When the ZnNi3Ti2 (0001) surface (P-3m1, #164) (no spin) is calculated with GGA-PBEsol, the surface energy σ is 2.08 J m-2.
We ran r²SCAN on the Cs2PBr5 (213) surface (I4mm, #107) and found that its surface energy σ is 0.10 J m-2.
We ran r²SCAN on the (110) surface of Fe5AlSi4 (P4/mmm) (no spin) and found that its surface energy σ is 2.30 J m-2.
We ran r²SCAN on a (10-17)-oriented surface of nordenskiöldine (CaSnB2O6) and found that its surface energy σ is 1.05 J m-2.
When the (112) surface of In2SbAs (P-4m2) is calculated with r2SCAN+rVV10, the surface energy σ is 0.58 J m-2.
When the BiZr8 (001) surface (Cmcm, #63) is calculated with r²SCAN, the surface energy σ is 1.40 J m-2.
We ran r²SCAN on the (510) surface of Zn4MnSe5 (Cm) and found that its surface energy σ is 0.44 J m-2.
When the cubic boron arsenide (210) surface is calculated with r²SCAN (remark: may be polar), the surface energy σ is 1.83 J m-2.
When the (210) surface of KI (Fm-3m) is calculated with r²SCAN, the surface energy σ is 0.17 J m-2. As measured, KI (Fm-3m) has a surface energy of 0.139 J/m² ((001) face, extrapolated to 0 K, cleavage or contact angle).
We ran r²SCAN on the (11-1) surface of ZrSnO4 (P2/c) and found that its surface energy σ is 1.31 J m-2.
When the Ga2Mn5Si (100) surface (I4/mmm, #139) is calculated with r²SCAN, the surface energy σ is 1.55 J m-2.
We ran r2SCAN+D4 on the tetracyanoethylene (10-1) surface (P2_1/c, #14) and found that its surface energy σ is 0.15 J m-2.
We ran r²SCAN on the (001) surface of Ta3Al2Si4 (C2) and found that its surface energy σ is 2.22 J m-2.
We ran r²SCAN on the (211) surface of Ca4Al6O12S (I-43m) and found that its surface energy σ is 1.43 J m-2.
We ran r²SCAN on the (001) surface of MnFe2Sn3 (Cmmm) and found that its surface energy σ is 1.01 J m-2.
We ran r²SCAN on the Ni2ThH6 (11-21) surface (P6/mmm, #191) (no spin) and found that its surface energy σ is 1.05 J m-2.
When the CuZr2GeSi3 (021) surface (Cmcm, #63) is calculated with r²SCAN, the surface energy σ is 1.74 J m-2.
When the (131) surface of Li5Ni2Fe5O12 (P2/m) is calculated with r2SCAN+U, the surface energy σ is 0.91 J m-2.
When the AlMnRu2 (100) surface (Fm-3m, #225) is calculated with r²SCAN, the surface energy σ is 2.75 J m-2.
When the Pd2Ti3 (107) surface (I4/mmm, #139) is calculated with r²SCAN, the surface energy σ is 1.89 J m-2.
When the AlMgCaNaSi4O12 (100) surface (C2, #5) is calculated with r²SCAN, the surface energy σ is 1.88 J m-2.
When the (01-12) surface of SrTi(BO3)2 (R-3) is calculated with r²SCAN, the surface energy σ is 0.78 J m-2.
We ran r²SCAN on the (110) surface of thortveitite (Sc2Si2O7) (C2/m) and found that its surface energy σ is 1.04 J m-2.
We ran r2SCAN+U on the MnMgO3 ilmenite (0001) surface and found that its surface energy σ is 1.11 J m-2.
We ran r²SCAN on the Mo2Cu3O9 (101) surface (Pnma, #62) and found that its surface energy σ is 0.35 J m-2.
When the MoScSi (11-20) surface (P-62m, #189) is calculated with r²SCAN, the surface energy σ is 2.00 J m-2.
We ran r²SCAN on the (101) surface of Pt3Ge (I4/mcm) and found that its surface energy σ is 1.33 J m-2.
We ran r²SCAN on the Ga2Sr3O6 (010) surface (P2_1/c, #14) and found that its surface energy σ is 0.79 J m-2.
We ran r²SCAN on the TaCu2LaBa2O8 (101) surface (P4/mmm, #123) and found that its surface energy σ is 1.09 J m-2.
When the Fe3MnZr2 (11-22) surface (P6_3/mmc, #194) is calculated with r²SCAN, the surface energy σ is 2.23 J m-2.
When the Ga2TaHf3 (111) surface (Fmm2, #42) is calculated with r²SCAN, the surface energy σ is 2.10 J m-2.
We ran r²SCAN on the FeMn2B2 (101) surface (Cmmm, #65) and found that its surface energy σ is 2.54 J m-2.